Ge1 Si2 (space group P-3m1), biaxially strained by -1.5% in the (0001) plane
functional: r2SCAN meta-GGA
strain normal to the (0001) plane: 0.578 %

BaCaS2 (space group R-3m), +1.6% biaxial strain in the (0001) plane
functional: HSE06 hybrid DFT
strain normal to the (0001) plane: -1.228 %

WTe2 (space group R3m), +3% biaxial strain in the (0001) plane
functional: r2SCAN+rVV10
remark: doubtful: two programs disagree under rev-vdW-DF2
strain normal to the (0001) plane: -2.042 %

CdI2-type SiS2 (space group P-3m1), +1.5% biaxial strain in the (0001) plane
functional: HSE06+D3
strain normal to the (0001) plane: -0.523 %